[CCSD(T)//ωB97X-D3(BJ)] the gas-phase dissociative ionization e⁻ + SiHMeCl → SiMeCl⁺ + H + 2 e⁻ (remark: not checked against measurements): E_th (thermochemical, 0 K) = 11.04 eV
[CCSD(T)//ωB97X-D3(BJ)] gas-phase dissociative ionization e⁻ + VO(OMe)2 → V(OMe)2 + O⁺ + 2 e⁻ (remark: not checked against measurements; a large triples correction): E_th (thermochemical, 0 K) = 19.78 eV
[PBE0-D3(BJ)//ωB97X-D3(BJ)] the gas-phase dissociative ionization e⁻ + Ga(NH3) → Ga⁺ + NH3 + 2 e⁻ (remark: not checked against measurements): E_th (thermochemical, 0 K) = 6.44 eV
[B2GP-PLYP-D3(BJ)//ωB97X-D3(BJ)] gas-phase ion-pair formation e⁻ + Sn(OH)(OiPr) → Sn(OiPr)⁺ + OH⁻ + e⁻ (remark: not checked against measurements): E_th (thermochemical, 0 K) = 8.56 eV
[ωB97M-V//ωB97X-D3(BJ)] gas-phase dissociative ionization e⁻ + IrCp(C2H4)(CO) → IrCp(C2H4) + CO⁺ + 2 e⁻ (remark: not checked against measurements): E_th (thermochemical, 0 K) = 16.71 eV
[PBE0-D3(BJ)//ωB97X-D3(BJ)] gas-phase dissociative electron attachment e⁻ + GeMe2I → GeMeI + CH3⁻ (remark: not checked against measurements): E_th (thermochemical, 0 K) = 1.87 eV
[PBE0-D3(BJ)//ωB97X-D3(BJ)] the gas-phase dissociative electron attachment e⁻ + Se(NMe2)(OH) → Se(OH)⁻ + NMe2 (remark: not checked against measurements): E_th (thermochemical, 0 K) = 0.51 eV
[r²SCAN-D4//ωB97X-D3(BJ)] gas-phase ion-pair formation e⁻ + TaCl5(NCMe) → TaCl5⁻ + MeCN⁺ + e⁻, NCMe: acetonitrile (remark: not checked against measurements): E_th (thermochemical, 0 K) = 10.18 eV
[B2GP-PLYP-D3(BJ)//ωB97X-D3(BJ)] gas-phase dissociative electron attachment e⁻ + BHMe2 → BHMe + CH3⁻ (remark: not checked against measurements): E_th (thermochemical, 0 K) = 4.41 eV
[ωB97M-V//ωB97X-D3(BJ)] gas-phase dissociative electron attachment e⁻ + NiCpH → NiH + Cp⁻ (remark: not checked against measurements; unsure, as CCSD(T) disagrees): E_th (thermochemical, 0 K) = 0.93 eV
[r²SCAN-D4//ωB97X-D3(BJ)] dissociative electron ionisation of an isolated TaI3 molecule into TaI2⁺, atomic iodine and 2 outgoing electrons (remark: not checked against measurements; includes a large, rough spin-orbit shift; a ground state's spin is unsure): E_th (thermochemical, 0 K) = 10.69 eV
[B2GP-PLYP-D3(BJ)//ωB97X-D3(BJ)] gas-phase electron-impact dissociative ionization e + InH(OH)2 → InH(OH)⁺ + OH + 2e (remark: not checked against measurements): E_th (thermochemical, 0 K) = 10.82 eV
[r²SCAN-D4//ωB97X-D3(BJ)] OAc⁺ (rearranged structure) + SiF3⁻ ion-pair channel of electron collisions with SiF3(OAc) in the gas phase (remark: not checked against measurements): E_th (thermochemical, 0 K) = 10.76 eV
[PBE0-D3(BJ)//ωB97X-D3(BJ)] gas-phase dissociative ionization e⁻ + Ru(allyl)Br → Ru(allyl)⁺ + Br + 2 e⁻ (remark: not checked against measurements): E_th (thermochemical, 0 K) = 10.18 eV
[PBE0-D3(BJ)//ωB97X-D3(BJ)] the gas-phase dissociative electron attachment e⁻ + Rh(Me-amd)(CO)2 → Rh(Me-amd)(CO)⁻ + CO, Me-amd: N,N'-dimethylacetamidinato (remark: not checked against measurements): E_th (thermochemical, 0 K) = 1.19 eV
[r²SCAN-D4//ωB97X-D3(BJ)] gas-phase electron-impact dissociative ionization e + W(CO)2(N2) → W(CO)(N2)⁺ + CO + 2e (remark: not checked against measurements): E_th (thermochemical, 0 K) = 10.00 eV
[r²SCAN-D4//ωB97X-D3(BJ)] the gas-phase ion-pair formation e⁻ + MoCp2F → MoCp2⁺ + F⁻ + e⁻ (remark: not checked against measurements): E_th (thermochemical, 0 K) = 7.17 eV
[PBE0-D3(BJ)//ωB97X-D3(BJ)] RhF4⁻ formation by electron attachment to gas-phase RhF5 with loss of a neutral fluorine atom (remark: not checked against measurements): E_th (thermochemical, 0 K) = -3.33 eV
[B2GP-PLYP-D3(BJ)//ωB97X-D3(BJ)] the gas-phase dissociative electron attachment e⁻ + MnCl(CO)5 → Mn(CO)5 + Cl⁻ (remark: not checked against measurements): E_th (thermochemical, 0 K) = -1.03 eV
[r²SCAN-D4//ωB97X-D3(BJ)] gas-phase ion-pair formation e⁻ + Ir(NMe2)2 → Ir(NMe2)⁺ + NMe2⁻ + e⁻ (remark: not checked against measurements; a ground state's spin is unsure): E_th (thermochemical, 0 K) = 10.25 eV
[B2GP-PLYP-D3(BJ)//ωB97X-D3(BJ)] gas-phase ion-pair formation e⁻ + TaCl2(OMe) → TaCl2⁻ + OCH3⁺ (rearranged) + e⁻ (remark: not checked against measurements; a ground state's spin is unsure): E_th (thermochemical, 0 K) = 10.79 eV
[r²SCAN-D4//ωB97X-D3(BJ)] gas-phase dissociative electron attachment e⁻ + AlMe2(SMe) → AlMe(SMe) + CH3⁻ (remark: not checked against measurements): E_th (thermochemical, 0 K) = 3.34 eV
[B2GP-PLYP-D3(BJ)//ωB97X-D3(BJ)] gas-phase dissociative electron attachment e⁻ + HfCp(NH2)3 → Hf(NH2)3 + Cp⁻ (remark: not checked against measurements): E_th (thermochemical, 0 K) = 2.66 eV
[B2GP-PLYP-D3(BJ)//ωB97X-D3(BJ)] gas-phase dissociative electron attachment e⁻ + TaCl5(thf) → TaCl4(thf)⁻ + Cl, thf: tetrahydrofuran (remark: not checked against measurements): E_th (thermochemical, 0 K) = 2.55 eV